{"compound": "negatively charged NV center in diamond at a strain of (−1.5%, +1.5%, 0%) and a ¹³C abundance of 1.1%", "method": "VASP (PBE) and PyCCE", "contact hyperfine parameter a for ¹³C on site C1 [MHz]": 104, "nuclear memories per centre": 0.327, "FID time T2* [µs]": 2.30, "Hahn-echo T2 [ms]": 0.900}
{"compound": "NV⁻ center in 3C-SiC with 2.4% ¹³C and 4.7% ²⁹Si under (−2, −2, 0)% strain", "method": "VASP (PBE) and PyCCE", "contact hyperfine parameter a for ¹³C on site C1 [MHz]": 50.0, "nuclear memories per centre": 0.679, "FID time T2* [µs]": 1.67, "Hahn-echo T2 [ms]": 1.12}